Calculated properties

## hydroxylated monoclinic ZrO2 (-111) facet with 4.5 μ-OH groups per nm², surface Zr atom (bonded to 6 O, and to N of the adsorbate; 1.5 Å below the adsorbate-free surface's top heavy atom) beside the adsorbed product of the step O-Zr(C5H5)(NMe2)2* + O3 → O-Zr(C5H5)(NMe2)(NMeCH2-OOOH)* (earlier: ZrCp(NMe2)3 binds at O-H and loses NMe2 as HNMe2), coverage = 0.75/nm2
HSE06 ΔSCF on r²SCAN+rVV10 geometries results
remark: its lab check passed, but had no case like this; its calibration, in a metal, may not carry over; the product may have lower forms; less sure for a transition metal in a compound
Zr 3d5/2 binding energy (referenced to the vacuum level of the adsorbate-free surface, calibrated to one measured line): 185.88 eV

## amorphous indium zinc oxide with an atomic In:Zn ratio of 1:1, In atom (bonded to 5 O; 3.45 Å from the defect) at an O vacancy holding one H (charge +1; as H on metal; the missing O was bonded to 1 In and 2 Zn; nearest metals Zn at 1.8 Å, Zn at 1.9 Å, In at 2.4 Å, In at 3.4 Å and Zn at 3.5 Å)
HSE06 on r²SCAN geometries results
remark: such values missed their lab check, which had only other elements; a learned potential made the glass
¹¹⁵In C_Q: -145 MHz

## clean, 2×1-reconstructed (001) face of silicon, band of the Ge-C stretch of CH3 bonded to Ge (mixed with the twist of GeH2 bonded to C and Si; 2 modes per cell) at the reacting site after the step GeH3CH3(g) → GeH2CH3* + H* (at the two atoms of one dimer (bare Si and bare Si)), 2.4 nm² per periodic cell
DFT-PBEsol results
remark: the product may have lower forms
d_avg of the bonds involved in the stretching mode: 1.950 Å

## amorphous In-Ga-Zn oxide (In:Ga:Zn = 2:1:3), O atom (bonded to 3 In and 1 Zn at 1.97 to 2.25 Å), defect-free, quenched sample 4
LAK on r²SCAN geometries results
remark: such values missed their lab check; a learned potential made the glass
¹⁷O quadrupolar coupling constant C_Q: -2.26 MHz

## gaseous Cu(allyl), name: (allyl)copper
r²SCAN-D4//ωB97X-D3(BJ) results
remark: not checked against measurements
AEA: 0.79 eV
VDE (anion): 0.84 eV

## the reaction Ni(CH2CHCH2)2* → Ni(CH2CHCH2)(CH2CHCH)* + H* on Ni/Si-terminated NiSi(111) precovered with 5.2 CH3 per nm², 1.16 nm² cell
rev-vdW-DF2 results
remark: this method missed its lab check on clean surfaces' barriers; the surface itself rearranges; the layer rearranges into a higher form than its reference, and a lower one may exist; it binds differently on the clean surface
ΔETS relative to the clean surface (gas-phase reference for both): 2.93 eV

## AlN, defect pair of a Zr-for-Al substitution and an Y-for-Al substitution, charge -1, spin 1, about Cs symmetry, nucleus: N with 2 Al at 1.80 Å, 1 Zr at 2.10 Å and 1 Y at 2.25 Å, 2.1 Å from the atom with the most spin
r²SCAN on HSE06 geometries results
remark: sensitive to the k-mesh; in a test radical the isotropic part was over 25% off the all-electron value
¹⁴N isotropic hyperfine coupling constant: -0.02 MHz
nitrogen-14 anisotropic hyperfine parameter (A∥ − a)/2: -0.76 MHz

## gaseous ScH(tBu)2, name: bis(tert-butyl)hydridoscandium
binary-encounter-Bethe (BEB) theory on G0W0 levels//ωB97X-D3(BJ) results
remark: not checked against measurements
peak total electron-impact ionisation cross-section: 29.4 Å²
incident electron energy at maximum ionization cross section: 70 eV

## the reaction SiH3CH3* → SiH2CH3* + H* on Si-terminated CoSi2(111) precovered with 3.4 acac per nm², 1.49 nm² cell, acac: acetylacetonate
rev-vdW-DF2 results
remark: this method missed its lab check on clean surfaces' barriers; the surface itself rearranges; the layer has a lower arrangement that the search missed
activation energy from the adsorbed reactant: 0.96 eV

## reaction RhF6* → RhF5* + F* on Si-terminated MnP-type RhSi(011) (axes b < a < c) precovered with 10.1 F per nm², slab cell with a surface area of 1.58 nm²
optB88-vdW//rev-vdW-DF2 results
remark: the same calculation in rev-vdW-DF2 missed its lab check on clean surfaces' barriers; the layer has a lower arrangement that the search missed; the saddle has no imaginary mode on a rigid slab; a structure isn't fully relaxed; the surface itself rearranges; the layer rearranges into a higher form than its reference, and a lower one may exist; may include a further rebuilding of the surface; any barrier to entering the layer is left out
ETS − E(gas-phase reactant): -5.57 eV

## S-adsorbed ZrN(100) (θ = 2.4 S/nm², initially adsorbate-free surface), removal of one surface atom as Zr(g), 0.84 nm² slab cell
r²SCAN+rVV10 results
remark: not checked against measurements; an upper bound
energy cost of removal at the easiest site found, with any ligands abstracted from the surface: 8.81 eV

## interstitial H in amorphous In-W oxide (In:W = 5:1), 165-atom sample no. 2
HSE06 + transition-state theory with r²SCAN prefactors results
remark: a learned potential made the glass; the activation energy is too high, to judge by measurements on In-Ga-Zn oxides
log₁₀ D_eff (cm² s⁻¹) at 100 °C, accounting for trapping in charge state -1, with the Fermi level at the conduction-band minimum: -23.5
log₁₀ D_eff (cm² s⁻¹) at 200 °C, accounting for trapping in charge state -1, with the Fermi level at the conduction-band minimum: -18.8
log₁₀ D_eff (cm² s⁻¹) at 300 °C, accounting for trapping in charge state -1, with the Fermi level at the conduction-band minimum: -15.7
log₁₀ D_eff (cm² s⁻¹) at 400 °C, accounting for trapping in charge state -1, with the Fermi level at the conduction-band minimum: -13.5

## antipolar orthorhombic (Pbca) ZrO2 with Sc on 3.12% of the cation sites and H on 1.56% of the anion sites, stress-free, one quasi-random Zr31ScO63H cell
HSE06 on r²SCAN+rVV10 geometries results
remark: not checked against measurements
calculated Eg (counting any defect levels): 5.35 eV

## a free-standing (001) film of 6 cation layers cut from antipolar orthorhombic (Pbca) HfO2, indexed on a 10.0 × 5.2 × 5.0 Å cell, with 2 × (O replaced by 2 F) on each face per 52 Å² cell
PBEsol on r²SCAN+rVV10 geometries results
remark: not checked against measurements; the bare film is only metastable
E_sub per substitution of 2 F for one O on the pristine slab, using HF and producing H2O (negative when energetically favoured): -2.415 eV

## InP (F-43m) with Sc on 3.12% of the In sites (6.1×10²⁰ cm⁻³), periodic array of neutral dopants, at the undoped r2SCAN+rVV10 lattice, no spin-orbit coupling
TASK on r²SCAN geometries results
remark: not checked against measurements
host-band free-carrier density normalised to the dopant density: 0.00

## reaction Al(CH3CH(CH2)CH3)(dmap)* → Al(CH3CH(CH2)CH3)* + dmap* on Al/Cu-terminated η2-CuAl(001) (axes b < c < a), dmap: 1-dimethylamino-2-propoxide
RPBE//rev-vdW-DF2 results
remark: this method puts whole depositions too far uphill
surface reaction energy ΔE, each adsorbate in its own cell: 0.23 eV